First-principles data

Q: What does PBEsol+D3 give for KInCl3 (R3) (remark: doubtful: it includes the strain energy of another functional's geometry)?
A: The formation energy is -1.5 eV per atom.

Task: estimate the HSE result for Li4Ba4Bi3Sb (I4mm).
Answer: formation energy -1.0 eV per atom

Task: estimate the DFT-LDA result for Sc2Co2Si (C2/c) (remark: doubtful: it includes the strain energy of another functional's geometry).
Answer: formation energy -0.7 eV per atom

Q: What does GGA-PBEsol give for Cd₂Hg₂ZnSe₅ (I4̄m2)?
A: The formation energy is -0.4 eV per atom.

Task: estimate the HSE result for Rb4SSe (P4/mmm).
Answer: formation energy -1.1 eV per atom

Task: estimate the r2SCAN+SOC result for Zr₂TaSi₂ (P4/mbm) (remark: doubtful: it includes the strain energy of another functional's geometry).
Answer: formation energy -0.9 eV per atom

Q: What does vdW-DF give for Ba₄InO (I4₁/a) (remark: doubtful: it includes the strain energy of another functional's geometry)?
A: The formation energy is -1.1 eV per atom.

Task: estimate the PET-OMAD-S+D3(BJ) (machine-learned potential) result for Ba3SiCl2 (Immm).
Answer: formation energy -1.5 eV per atom

Task: estimate the r2SCAN+D3(BJ) result for an atomically thin sheet of YI₃ (R3̄) (1 layer).
Answer: formation energy -1.9 eV per atom

Q: What does PET-OMat-S (machine-learned potential) give for In₆Te₃SeS₄ (P1)?
A: The formation energy is -0.4 eV per atom.

Task: estimate the r²SCAN result for Fe₂Zr₂CSi₂ (C2/m) (remark: doubtful: it includes the strain energy of another functional's geometry).
Answer: formation energy -0.6 eV per atom

Q: What does GGA-PBEsol give for MgHgZn₂Te₄ (I4̄2m)?
A: The formation energy is -0.4 eV per atom.